Computed values

* outdiffusion of atomic fluorine at the cobalt/silicon-terminated CoSi(100) surface, 5.1 fluorine adatoms per square nanometer (4 per cell), all left on the surface but the most weakly bound, which reaches its best buried site no deeper than 2.15 Å from its best site 2.15 to 4.3 Å down: r2SCAN+rVV10 on rescaled rev-vdW-DF2 geometries (remark: not checked against measurements; the slab may have a lower magnetic state; metastable, as a structure with a displaced host atom lies lower; the saddle leads to a state with a displaced host atom; not the effective barrier, as the route passes a lower minimum that would trap the atom) energy of the saddle point relative to the starting site, without zero-point energy 0.74 eV
* penetration of atomic nitrogen into the aluminum-terminated (100) surface of RuAl, most weakly bound atom of a 9.8 atoms/nm² N adlayer (7 per cell), the rest remaining adsorbed, from its most stable subsurface site within 2.15 Å of the surface to its most stable site at a depth of 2.15–4.3 Å: r2SCAN+rVV10 on rescaled rev-vdW-DF2 geometries (remark: not checked against measurements; the saddle leads to a state with another adatom moved; not the effective barrier, as the route passes a lower minimum that would trap the atom) energy of the saddle point relative to the starting site, without zero-point energy 2.11 eV
* outdiffusion of sulfur at the Al3Ta(110) surface with Al termination, 1.4 S per nm², outward diffusion, most stable site at 2.15–5 Å depth to most stable site on the surface: rev-vdW-DF2 (remark: not checked against measurements; metastable, as a structure with a displaced host atom lies over 1 eV lower; the saddle leads to a state with a displaced host atom; not the effective barrier, as the route passes a lower minimum that would trap the atom) energy of the saddle point relative to the starting site, without zero-point energy 0.67 eV
* outdiffusion of atomic nitrogen at the nickel/silicon-terminated NiSi(010) surface, axis convention b < a < c, the least-bound N of an adlayer with θ(N) = 5.2 nm⁻² (3 per cell), other N atoms remaining on the surface, hop from the preferred site 2.15–4.3 Å deep to the preferred site 0–2.15 Å deep: r2SCAN+rVV10 on rescaled rev-vdW-DF2 geometries (remark: not checked against measurements; not the effective barrier, as the route passes a lower minimum that would trap the atom) energy of the saddle point relative to the starting site, without zero-point energy 1.25 eV
* outdiffusion of silicon at the Al3Ti(110) surface with Al termination, 1.4 Si atoms/nm², from the lowest-energy site at a depth of 2.15–5 Å to the lowest-energy site within 2.15 Å below the surface: r2SCAN+rVV10 on rescaled rev-vdW-DF2 geometries (remark: not checked against measurements; metastable, as a structure with a displaced host atom lies over 1 eV lower; the saddle leads to a state with a displaced host atom; not the effective barrier, as the route passes a lower minimum that would trap the atom) energy of the saddle point relative to the starting site, without zero-point energy 1.04 eV
* outward diffusion of F at the Si-terminated hexagonal MoSi2(10-11) surface, F coverage 9.8 atoms/nm² (7 per cell), most weakly bound atom moving from its most stable subsurface site (depth ≤ 2.15 Å) to its most stable surface site, the rest staying adsorbed: RPBE on rescaled rev-vdW-DF2 geometries (remark: not checked against measurements; a whole plane shifted sideways, so it may depend on the slab's size; the saddle leads to a state with another adatom moved; not the effective barrier, as the route passes a lower minimum that would trap the atom) energy of the saddle point relative to the starting site, without zero-point energy 0.09 eV
* O diffusing outward at the Ru/Si-terminated (110) surface of RuSi in the CsCl structure, O coverage 9.6 atoms/nm² (7 per cell), most weakly bound atom moving from its most stable subsurface site (depth ≤ 2.15 Å) to its most stable surface site, the rest staying adsorbed: BEEF-vdW on rescaled rev-vdW-DF2 geometries (remark: not checked against measurements; the layer reconstructs the surface, and other reconstructions may be lower; a whole plane shifted sideways, so it may depend on the slab's size; metastable, as a structure with another adatom moved lies lower; the saddle leads to a state with another adatom moved; not the effective barrier, as the route passes a lower minimum that would trap the atom) energy of the saddle point relative to the starting site, without zero-point energy 0.11 eV
* outdiffusion of atomic oxygen at the aluminum/iridium-terminated IrAl(110) surface, 9.8 oxygen adatoms per square nanometer (5 per cell), all left on the surface but the most weakly bound, which reaches its best buried site no deeper than 2.15 Å from its best site 2.15 to 4.3 Å down: rev-vdW-DF2 (remark: not checked against measurements; a whole plane shifted sideways, so it may depend on the slab's size; metastable, as a structure with a displaced host atom lies lower; a lower minimum on the inner side makes the barrier from there higher; the saddle leads to a state with a displaced host atom; not the effective barrier, as the route passes a lower minimum that would trap the atom) energy of the saddle point relative to the starting site, without zero-point energy 0.73 eV